| compound | symmetry | functional | V/N [A^3/atom] |
|---|---|---|---|
| rhombohedral Cd2HgBe2Se5 | R3m, rhombohedral | TM | 23.5 |
| cubic Cs2NaIrCl6 | Fm-3m, cubic | r2SCAN+D3(BJ) | 26.7 |
| orthorhombic ordered Nb0.5Ta0.5Mo2 | Cmmm, orthorhombic | HSE06 | 16.1 |
| trigonal Mo2Pt2Se7Te | P3m1, trigonal | GFN1-xTB (tight binding) | 19.1 |